Computed values

DFT (r2SCAN) gives Sr6Ag5Zn in Cmmm, orthorhombic a CIE 1976 lightness of 70, a CIE a* of 1, a b* of -10 and a C*_ab of 10.
DFT (r2SCAN) predicts that TiMoRe in Cmcm, orthorhombic has an electron occupation of the 3d subshell per titanium atom of 2.8, a titanium 3d band centre (filled states only, Fermi level at zero) of -2.03 eV, an electron occupation of the 4d subshell per molybdenum atom of 5.2, a molybdenum 4d band centre (filled states only, Fermi level at zero) of -2.71 eV, an electron occupation of the 5d subshell per rhenium atom of 6.0 and a rhenium 5d band centre (filled states only, Fermi level at zero) of -2.48 eV.
r2SCAN+rVV10 gives C12H11FeNO5S in P-1, triclinic a theoretical smallest direct band-gap energy E_g,dir of 2.91 eV.
DFT (r2SCAN) predicts that Ti2Mo2Rh in I4/mmm, tetragonal has a Ti 3d partial density of states at the Fermi level per eV per Ti atom of 0.38, a Mo 4d partial density of states at the Fermi level per eV per Mo atom of 0.20 and a Rh 4d partial density of states at the Fermi level per eV per Rh atom of 0.44.
DFT (r2SCAN) predicts that LiNbO3-type lithium osmate in R3c, rhombohedral has a largest sphere-integrated spin magnetisation of 1.03 μB, a mean spin splitting ⟨ΔE_s⟩ of the filled bands (topmost 1 eV) of 0.054 eV, an avg. spin splitting (CBM to CBM + 1 eV) of 0.060 eV and an energy by which the best altermagnetic configuration is favored over the best non-altermagnetic one of 115 meV per magnetic atom.
r2SCAN+rVV10 gives BaSn3Sb2 in C2/m a Ba 5d partial density of states at the Fermi level per eV per Ba atom of 0.25, a Sn 5s partial density of states at the Fermi level per eV per Sn atom of 0.084, a Sn 5p partial density of states at the Fermi level per eV per Sn atom of 0.34, a Sb 5s partial density of states at the Fermi level per eV per Sb atom of 0.016 and a Sb 5p partial density of states at the Fermi level per eV per Sb atom of 0.32.
DFT (r2SCAN) predicts that barium antimonate in Fddd, orthorhombic has an electron occupation of the 5p subshell per barium atom of 5.9, a Ba 5p-band center vs. VBM (occupied states) of -9.55 eV, an electron occupation of the 5s subshell per antimony atom of 0.7, a Sb 5s-band center vs. VBM (occupied states) of -7.50 eV, an electron occupation of the 5p subshell per antimony atom of 1.1 and a Sb 5p-band center vs. VBM (occupied states) of -4.00 eV.
DFT (r2SCAN) gives Pd8Ga2Al in Immm, orthorhombic a Pd 4d partial density of states at the Fermi level per eV per Pd atom of 0.23, a Ga 4s partial density of states at the Fermi level per eV per Ga atom of 0.079, a Ga 4p partial density of states at the Fermi level per eV per Ga atom of 0.31 and an Al 3p partial density of states at the Fermi level per eV per Al atom of 0.21.
DFT (r2SCAN) gives La2NiIn10 in I4/mmm, tetragonal a volume-normalized absorption cross section of a small nanosphere in water (400–700 nm) of 11 μm²/μm³ and a volume-normalized absorption cross section of a small nanosphere in water (700–1350 nm) of 3.7 μm²/μm³.
r2SCAN+rVV10 gives RbKHgSe in F-43m, cubic an atomic volume of 32 Å³ per atom.
DFT (r2SCAN) predicts that V12Sn3Sb in Pmmm, orthorhombic has an atomic volume of 15 Å³ per atom.
r2SCAN+U shifted to the HSE06 gap gives V3(PO4)4 in P21/c a refractive index at 46° from [001] at a wavelength of 589 nm of 1.96, a refractive index at 589 nm for light polarized along b of 1.97 and a refractive index at 589 nm for light polarized at 22° to a of 2.04.
r2SCAN+rVV10 predicts that CuInZrTe3 in Cmcm, orthorhombic has an elastic stiffness C44 of 5.8 GPa, an elastic stiffness C55 of 24.2 GPa and an elastic stiffness C66 of 33.0 GPa.
r2SCAN+rVV10 predicts that Y8Bi3SbTe4 in R-3m, rhombohedral has an average Bader volume per Y atom of 17.3 Å³, an average Bader volume per Bi atom of 43.3 Å³, an average Bader volume per Sb atom of 42.3 Å³ and an average Bader volume per Te atom of 41.8 Å³.
r2SCAN+rVV10 shifted to the HSE06 gap predicts that Cs3TlNp2Se6 in C2/m, monoclinic has a refractive index at 33° from [001] at a wavelength of 589 nm of 2.42, a refractive index at 589 nm for light polarized along b of 2.46 and a refractive index at 589 nm for light polarized at 51° to a of 2.64.
r2SCAN+rVV10 predicts that La6As5S in C2/m, monoclinic has an interband contribution to ε_2 at 3 eV of 7.5 and an interband contribution to ε_2 at 5 eV of 7.7.